First-principles data

- O vacancy near an interface of the HfO<sub>2</sub>/SiO<sub>2</sub>/Si(001) stack, 0.1 Å into the amorphous HfO2 from interface 2, the first interface of SiO2 with HfO2, at a site bonded to 2 Hf + 1 Si: r2SCAN (remark: one site in one model; one charge is only metastable; the defect moves or rebonds away from this site; includes a wider rearrangement of the stack; not converged with the cell's size; a lower structure may be missing; the same calculation in HSE06 missed its lab check) E(+2/+1) − E<sub>V</sub>, with E<sub>V</sub> of Si 1.78 eV
- an N vacancy with added H near the interface of Si3N4 on Si(001), 0.1 Å into the Si from interface 1: HISS (remark: one site in one model; includes a wider rearrangement of the stack; the same calculation in HSE06 missed its lab check) E(+2/+1) − E<sub>V</sub>, with E<sub>V</sub> of Si 0.05 eV, E(+1/0) − E<sub>V</sub>, with E<sub>V</sub> of Si 0.11 eV
- a regular Si-Si bond with added H near the interface of SiO2 on Si(001), 0.2 Å into the amorphous SiO2 from interface 2: HISS (remark: one site in one model; the passivant doesn't stay bonded at the defect; the defect moves or rebonds away from this site; the same calculation in HSE06 missed its lab check) E(+1/-1) − E<sub>V</sub>, with E<sub>V</sub> of Si 1.07 eV
- H interstitial near the Si(001) interface with Si<sub>4</sub>O<sub>5</sub>N<sub>2</sub>, 0.1 Å into Si from interface 1, 1 N bond(s) at q = +1, 1 Si bond(s) at q = -1: TASK (remark: one site in one model; a metastable level in HSE06; the same calculation in HSE06 missed its lab check) E(+1/0) − E<sub>V</sub>, with E<sub>V</sub> of Si 0.90 eV, E(0/-1) − E<sub>V</sub>, with E<sub>V</sub> of Si 0.42 eV
- Si vacancy defect near the (001) Si/HfO<sub>2</sub> interface, 8.5 Å into the silicon beneath its HfO<sub>2</sub>-covered top (001) surface (interface 1), position bonded to 4 Si: TASK (remark: one site in one model; the defect moves or rebonds away from this site; not converged with the cell's size; the same calculation in HSE06 missed its lab check) E(0/-1) − E<sub>V</sub>, with E<sub>V</sub> of Si 0.51 eV, E(-1/-2) − E<sub>V</sub>, with E<sub>V</sub> of Si 0.91 eV
- O vacancy near an interface of the Hf<sub>0.5</sub>Zr<sub>0.5</sub>O<sub>2</sub>/SiO<sub>2</sub>/Si(001) stack, 1.7 Å into the amorphous SiO2 from interface 3, the second interface of SiO2 with Hf0.5Zr0.5O2, at a site bonded to 2 Si: HISS (remark: one site in one model; a metastable level in HSE06; not converged with the cell's size; the same calculation in HSE06 missed its lab check) E(+2/+1) − E<sub>V</sub>, with E<sub>V</sub> of Si 1.11 eV
- N on Si's site near the interface of Al2O3 on Si(001), 3.5 Å below the upper Al<sub>2</sub>O<sub>3</sub>/Si(001) interface (interface 1), in the Si: TASK (remark: one site in one model; includes a wider rearrangement of the stack; the same calculation in HSE06 missed its lab check) E(+1/0) − E<sub>V</sub>, with E<sub>V</sub> of Si 0.42 eV